Relaxed structures from a DFT study of NF3 adsorbed on bare MgO(100)

They can include metastable forms and reference structures, such as a clean host or a free molecule. Learned potentials proposed many of the starting structures, and made any amorphous part.

A slab (F3Mg48NO48), relaxed in r2SCAN+rVV10 with the first 32 atoms held:
100
Lattice="11.8655 0 0 0 11.8655 0 0 0 21" pbc="T T F"
O 1.464 1.476 5
O 4.431 1.476 5
O 7.397 1.476 5
O 10.364 1.476 5
Mg 2.948 2.96 5.04
Mg 5.915 2.96 5.04
Mg 8.881 2.96 5.04
Mg 11.847 2.96 5.04
O 1.464 4.442 5
O 4.431 4.442 5
O 7.397 4.442 5
O 10.364 4.442 5
Mg 2.948 5.926 5.04
Mg 5.915 5.926 5.04
Mg 8.881 5.926 5.04
Mg 11.847 5.926 5.04
O 1.464 7.408 5
O 4.431 7.408 5
O 7.397 7.408 5
O 10.364 7.408 5
Mg 2.948 8.892 5.04
Mg 5.915 8.892 5.04
Mg 8.881 8.892 5.04
Mg 11.847 8.892 5.04
O 1.464 10.375 5
O 4.431 10.375 5
O 7.397 10.375 5
O 10.364 10.375 5
Mg 2.948 11.859 5.04
Mg 5.915 11.859 5.04
Mg 8.881 11.859 5.04
Mg 11.847 11.859 5.04
Mg 1.464 1.476 7.123
Mg 4.431 1.476 7.12
Mg 7.397 1.476 7.12
Mg 10.364 1.476 7.122
O 2.949 2.96 7.12
O 5.915 2.96 7.121
O 8.88 2.96 7.121
O 11.847 2.96 7.122
Mg 1.465 4.443 7.121
Mg 4.431 4.443 7.12
Mg 7.397 4.443 7.121
Mg 10.364 4.443 7.121
O 2.948 5.926 7.121
O 5.914 5.926 7.121
O 8.881 5.926 7.121
O 11.847 5.926 7.121
Mg 1.465 7.409 7.12
Mg 4.431 7.409 7.121
Mg 7.397 7.409 7.121
Mg 10.364 7.409 7.121
O 2.948 8.892 7.121
O 5.914 8.892 7.121
O 8.88 8.892 7.121
O 11.847 8.892 7.121
Mg 1.464 10.376 7.122
Mg 4.431 10.375 7.12
Mg 7.397 10.375 7.12
Mg 10.364 10.376 7.122
O 2.948 11.858 7.121
O 5.914 11.858 7.121
O 8.88 11.858 7.121
O 11.847 11.859 7.124
O 1.469 1.48 9.242
O 4.432 1.476 9.243
O 7.397 1.476 9.242
O 10.361 1.478 9.243
Mg 2.949 2.96 9.201
Mg 5.914 2.959 9.202
Mg 8.88 2.959 9.202
Mg 11.847 2.962 9.201
O 1.465 4.444 9.243
O 4.431 4.443 9.242
O 7.397 4.443 9.243
O 10.364 4.443 9.243
Mg 2.948 5.926 9.202
Mg 5.914 5.926 9.202
Mg 8.881 5.926 9.202
Mg 11.847 5.926 9.202
O 1.464 7.409 9.242
O 4.431 7.409 9.242
O 7.397 7.409 9.243
O 10.364 7.409 9.242
Mg 2.948 8.892 9.201
Mg 5.914 8.892 9.202
Mg 8.881 8.892 9.202
Mg 11.847 8.891 9.2
O 1.466 10.373 9.243
O 4.431 10.375 9.243
O 7.397 10.375 9.242
O 10.362 10.374 9.244
Mg 2.95 11.858 9.201
Mg 5.914 11.859 9.202
Mg 8.879 11.858 9.2
Mg 11.846 11.858 9.213
N 0.204 0.261 11.677
F 11.857 1.541 12.137
F 1.455 11.847 12.179
F 11.255 11.386 12.503

A slab (F3Mg48NO48), relaxed in r2SCAN+rVV10 with the first 32 atoms held:
100
Lattice="11.8655 0 0 0 11.8655 0 0 0 21" pbc="T T F"
O 1.464 1.476 5
O 4.431 1.476 5
O 7.397 1.476 5
O 10.364 1.476 5
Mg 2.948 2.96 5.04
Mg 5.915 2.96 5.04
Mg 8.881 2.96 5.04
Mg 11.847 2.96 5.04
O 1.464 4.442 5
O 4.431 4.442 5
O 7.397 4.442 5
O 10.364 4.442 5
Mg 2.948 5.926 5.04
Mg 5.915 5.926 5.04
Mg 8.881 5.926 5.04
Mg 11.847 5.926 5.04
O 1.464 7.408 5
O 4.431 7.408 5
O 7.397 7.408 5
O 10.364 7.408 5
Mg 2.948 8.892 5.04
Mg 5.915 8.892 5.04
Mg 8.881 8.892 5.04
Mg 11.847 8.892 5.04
O 1.464 10.375 5
O 4.431 10.375 5
O 7.397 10.375 5
O 10.364 10.375 5
Mg 2.948 11.859 5.04
Mg 5.915 11.859 5.04
Mg 8.881 11.859 5.04
Mg 11.847 11.859 5.04
Mg 1.459 1.468 7
Mg 7.398 1.476 7.111
O 5.908 2.963 7.114
O 8.881 2.961 7.116
Mg 7.401 4.447 7.117
Mg 10.361 4.443 7.127
Mg 4.448 4.459 7.107
O 2.953 5.92 7.114
O 5.917 5.929 7.11
O 8.876 5.931 7.107
O 11.848 5.922 7.119
Mg 1.465 7.41 7.111
Mg 4.436 7.413 7.117
Mg 7.398 7.41 7.109
Mg 10.36 7.407 7.117
O 2.95 8.893 7.115
O 5.919 8.886 7.107
O 8.877 8.888 7.11
O 11.844 8.894 7.114
Mg 4.433 10.373 7.127
Mg 7.396 10.371 7.117
Mg 10.354 10.364 7.117
O 5.911 11.859 7.119
O 8.883 11.855 7.114
O 0.007 0.017 7.176
O 2.92 0.024 7.172
Mg 4.421 1.462 7.151
Mg 10.377 1.484 7.158
O 0.013 2.931 7.173
O 2.92 2.931 7.166
Mg 1.452 4.432 7.151
Mg 1.474 10.389 7.158
O 4.419 1.506 9.222
O 7.393 1.476 9.225
O 10.362 1.466 9.209
Mg 5.941 2.962 9.197
Mg 8.858 2.961 9.204
Mg 3.083 3.095 9.225
O 1.495 4.429 9.22
O 7.392 4.443 9.227
O 4.47 4.481 9.228
O 10.309 4.501 9.208
Mg 5.926 5.937 9.2
Mg 8.87 5.938 9.198
Mg 11.843 5.949 9.206
Mg 2.951 5.952 9.197
O 1.465 7.404 9.225
O 4.433 7.404 9.227
O 7.397 7.409 9.23
O 10.364 7.412 9.227
Mg 2.95 8.869 9.204
Mg 5.927 8.881 9.198
Mg 8.871 8.882 9.2
Mg 11.847 8.867 9.198
O 4.49 10.32 9.208
O 10.318 10.329 9.225
O 1.454 10.373 9.209
O 7.4 10.376 9.227
Mg 5.938 11.854 9.206
Mg 8.855 11.858 9.198
Mg 11.701 11.714 9.314
Mg 11.68 3.119 9.462
Mg 3.108 11.691 9.464
O 1.525 1.536 9.883
N 1.401 1.413 11.091
F 2.885 0.081 11.328
F 0.298 0.31 11.265
F 0.071 2.9 11.33
